crystal & system & functional & remark & shortest Si–Co bond [Å] & maximum bond distance r$_{max}$(Si–Co) [Å] & Si-Si bond distance [Å] & surface–adsorbate Si–Co bond length [Å] \\
\hline
pristine CoSi$_2$(111) terminated by a complete Si–Co–Si triple layer & surface Si atom (bonded to 3 Co and Si, and to Co of the adsorbate; 0.1 Å above the adsorbate-free surface's top heavy atom) beside reacted Co(CO)3(NO) (split into C2CoNO3 (on Co and Si) and CO (on Co)), θ = 0.91 nm⁻² & r2SCAN+rVV10 & other products may be lower & 2.22 & 2.32 & 2.55 & 2.55 \\